DFT results

4H-silicon carbide, iron substitutional on carbon (Fe_C), 4H polytype, quasi-cubic (k) C site, q = +1, 1 unpaired electron, Fe relaxed off-site into an interstitial-plus-vacancy-like configuration | PBEsol (partly with r2SCAN force constants) + T-matrix (remark: not checked against measurements; the defect's scattering is probably a little low; a charged defect's resonance can depend on the cell's size; leaves out scattering by the defect's spin or reorientation; from a small supercell, whose images affect the defect strongly) | lowest resonance frequency of phonon scattering from scattering phase shifts, sharp and broad resonances alike: 3.1 THz